DFT results

orthorhombic La₆Tl₃In (Pmm2) | GGA-PBEsol (remark: doubtful) | D(E) averaged from about 0.2 eV below to about 0.2 eV above E_F: 1.002 states/eV per atom
Sc2SSeTe (P21/m) | r2SCAN+D3(BJ) | average first-shell bond length around the Sc site: 2.688 Å
orthorhombic Na₂AgCl₃ (Immm) | SevenNet-l3i5+D3(BJ) (machine-learned potential) | average volume per atom: 21.5 Å³ per atom
tetragonal ScHfIr₂ (P4/mmm) | SevenNet-l3i5 (machine-learned potential) | compression modulus: 170 GPa
Cu2S3 (Fdd2) | GGA-PBEsol | average electron effective mass: 0.49 mₑ
monoclinic NaO₃ (sodium ozonide) (P2₁), at 10 GPa | optB88-vdW (remark: doubtful: the cells may differ in a second way, such as a distortion that only some of them made, so their differences needn't come from the stated change) | D(E) averaged from about 0.2 eV below to about 0.2 eV above E_F: 0.593 states/eV per atom
NaAgYInI6 (R3) | GGA-PBEsol | compression modulus: 18 GPa
Sc2RhPd (P4/mmm) | r²SCAN | D(E) averaged from about 0.2 eV below to about 0.2 eV above E_F: 0.500 states/eV per atom | average band velocity magnitude at E_F: 5.565 10⁵ m/s
orthorhombic W₅Ag (Cmmm), +2% biaxial strain in the (001) plane, other dimensions held | HISS | D(E) averaged from about 0.2 eV below to about 0.2 eV above E_F: 0.543 states/eV per atom | E_strained − E_unstrained: 26.62 meV per atom | mean in-plane normal stress in the tension-positive convention: 12.51 GPa
Cd5PbSSe5 (R3) | GGA-PBEsol | elastic-constant Debye temperature T_D: 140.3 K
rhombohedral Ga₃Al₄P₆Sb (R3m) | LDA | D(E) averaged from about 0.4 eV below to about 0.4 eV above E_F: 0.061 states/eV per atom
Sn2Si3Ge3 (Cm) | LDA | isotropic shear modulus μ (Hill approximation): 49.33 GPa | polycrystalline Young's modulus (Hill): 120.5 GPa | highest Γ-point phonon frequency of the simulation cell: 468.1 cm^-1 | energy relative to the composition-weighted average of SnSi₃ and SnGe₃ in their Cm forms: -3.310 meV per atom | ν_H: 0.221 | empirical-model Hv: 7.449 GPa
rock-salt magnesium selenide (Fm-3m), -3% biaxial strain in the (001) plane | SCAN0 | calculated direct band gap: 4.914 eV [experimental value: unstrained MgSe (zinc blende, F-43m): band gap = 4.05 eV (300 K)]
triclinic Li₂CaMgBr₄Cl₂ (P1), -2% uniaxial strain along [010] | r²SCAN | ε_s: 8.5
Y4Se5S (P-1) | GGA-PBEsol | ε_s: 18.8
orthorhombic ordered Hg₀.₂₅Cd₀.₂₅Zn₀.₅Se (Pmm2) | GGA-PBEsol (remark: without LO-TO splitting) | top zone-centre optical mode: 214 cm^-1